Simulation summary

- Ni8Pd(301) surface (I4/mmm, #139), top layer Ni8Pd, then Ni8Pd: r2SCAN moment within spheres of topmost atoms (Ni) 0.90 μB
- Sc2Se3 (Fddd, #70), Sc self-interstitial (Sc_i): r2SCAN with HSE06 band edges (remark: further charges may be stable) transition level above valence band (+3/+2) 1.32 eV, transition level below conduction band (+3/+2) 0.14 eV, transition level above valence band (+2/+1) 1.40 eV, transition level below conduction band (+2/+1) 0.06 eV, transition level above valence band (+1/0) 1.44 eV, transition level below conduction band (+1/0) 0.02 eV
- 2H-MoS2, N–Cl complex (N_S–Cl_S): r2SCAN transition level above valence band (0/-1) 1.07 eV
- Bi2AsS2 (C2/m), (20-1) surface, ending in Bi over S, from the bulk band edges: r2SCAN+rVV10 electron affinity 3.70 eV
- HfZrO4 (Pc, #7), vacancy–La complex (V_O–La_Hf), ordered alloy: HSE06 transition level above valence band (+2/+1) 0.46 eV, transition level below conduction band (+2/+1) 5.12 eV, transition level above valence band (+1/0) 3.91 eV, transition level below conduction band (+1/0) 1.67 eV, transition level above valence band (0/-1) 4.52 eV, transition level below conduction band (0/-1) 1.06 eV
- α-quartz SiO2 (P3221, #154), interstitial Ga (Ga_i) diffusion, singly positive: r2SCAN migration barrier (along [0 0 1]) 0.11 eV, upper bound on the migration barrier (in all three dimensions) 1.06 eV
- zircon-type LuVO4 (I41/amd, #141), vacancy on the vanadium sublattice (v_V): r2SCAN with HSE06 band edges (remark: further charges may be stable) zero phonon line (electron capture at charge +2) 2.72 eV, relaxation energy (electron capture at charge +2) 1.47 eV, emission peak if radiative (electron capture at charge +2) 1.25 eV, emission width at 300 K (electron capture at charge +2) 0.79 eV
- BaNb8O14(100) surface (Pbam, #55), top layer 3 O, then O: r2SCAN surface energy 1.39 J/m²
- CsNaMoO4·2H2O (P212121), (101) surface, ending in O over Cs: r2SCAN filled surface states above valence top 0.17 eV, tensile surface stress averaged over directions 0.2 N/m
- Cs3HgCl5(010) surface (Pnma, #62), top layer Cs, then Cl, from the bulk band edges: r2SCAN+rVV10 electron affinity 1.91 eV
- ZnBr2 (I41/acd, #142), Zn-site Mn (Mn_Zn): DD-RSH-CAM transition level above valence band (+1/0) 0.03 eV, transition level below conduction band (+1/0) 6.12 eV, transition level above valence band (0/-2) 5.70 eV, transition level below conduction band (0/-2) 0.45 eV
- Mg2ZnSe2S (Cmc21, #36), S-site N (N_S), under the most favorable growth conditions for the defect: r2SCAN with HSE06 band edges (remark: further charges may be stable) formation energy with Fermi level at valence band top (charge +3) 3.05 eV, formation energy with Fermi level at valence band top (charge +2) 2.64 eV, formation energy with Fermi level at valence band top (charge 0) 2.46 eV, formation energy with Fermi level at valence band top (charge -1) 3.30 eV